Calculated properties

- BaCa2Mg9 (space group #166), (0001) surface plane, outermost layer 3 Mg, subsurface Ca: DFT (r2SCAN) work function 3.79 eV
- Er1 K1 O2 (space group #166), Co at the Er position: DD-RSH-CAM (remark: further charges may be stable; 4f levels left out) transition level above valence band (+3/+2) 0.81 eV, transition level below conduction band (+3/+2) 6.53 eV, transition level above valence band (+2/0) 1.16 eV, transition level below conduction band (+2/0) 6.18 eV, transition level above valence band (0/-1) 2.85 eV, transition level below conduction band (0/-1) 4.49 eV
- BiAl2S4 (space group #126), vacancy on the S sublattice (V_S): r²SCAN with HSE06 band edges transition level above valence band (+2/0) 1.67 eV, transition level below conduction band (+2/0) 1.71 eV, transition level above valence band (0/-1) 2.55 eV, transition level below conduction band (0/-1) 0.82 eV
- SiSe2 (space group P21/c), F on Se's site, site 4e at 0.01 0.05 0.75, in the growth that favours it most: r²SCAN+rVV10 with HSE06 band edges formation energy with Fermi level in mid gap 1.66 eV